First-principles data

formula & space group & case & method & defect formation enthalpy ΔH$_{f}$ [eV] \\
\hline
Y$_{2}$Ir$_{4}$Ge$_{3}$Si & P$\bar{4}$m2, tetragonal & neutral Ir vacancy (site 3 of 3), 30-atom supercell, referenced to the pure elements & PET-MAD-S 1.6 (machine-learned potential) & 1.54 \\